{"formula": "K2PbSeTe", "sg": "No. 11", "xc": "HSE06", "a-axis length [Å]": 9.460, "unit-cell parameter b [Å]": 4.578, "unit-cell parameter c [Å]": 9.918, "ρ [g/cm3]": 3.905, "mean distance to the closest neighbouring atom [Å]": 2.992, "β angle of the conventional unit cell [°]": 103.1}
{"formula": "LiCrSe2", "sg": "R-3m", "xc": "SevenNet-l3i5 (machine-learned potential)", "average volume per atom [A^3/atom]": 19}
{"formula": "silver copper aluminum selenide AgCuAl2Se4", "sg": "No. 121", "case": "(100) face, 5.6 Å slab", "xc": "MS0", "CBM depth below vacuum [eV]": 4.6}
{"formula": "Mg-Mn-Zn compound MgMnZn6", "sg": "No. 38", "case": "(010) face, 8.3 Å slab", "xc": "AM05", "work function φ [eV]": 2.9}
{"formula": "scandium oxide chloride (ScOCl)", "case": "atomically thin sheet", "xc": "rSCAN", "CBM depth below vacuum [eV]": 4.0}
{"formula": "(010) ordered Hg0.6Zn0.4Se0.2Te0.8 surface", "sg": "No. 44", "case": "6.6 Å slab", "xc": "LDA", "CBM depth below vacuum [eV]": 4.3}
{"formula": "CuClI", "sg": "P-1", "xc": "PBEsol", "frequency of the lowest Γ-point optical mode (negative values denote imaginary frequencies) [cm-1]": 38.21}
{"formula": "RuB2", "sg": "Pmmn", "case": "Al substituting for B, 1 in 16", "xc": "rev-vdW-DF2", "average DOS within approximately ±0.4 eV of the Fermi level [states/eV per atom]": 0.275}